First-principles data

Crystal  Space group  System  Method  Result
ScO2  I41/amd  -  HISS  electronic DOS in a window of about ±0.2 eV centered on the Fermi energy 0.674 states/eV per atom; structural energy difference relative to the C2/m form 835.2 meV per atom
Sc3N  R-3c, no. 167  biaxially strained by -1.5% in the (10-10) plane  r²SCAN  electronic DOS in a window of about ±0.2 eV centered on the Fermi energy 1.125 states/eV per atom; strain energy 5.016 meV per atom; average in-plane normal stress (+ tensile, − compressive) -2.873 GPa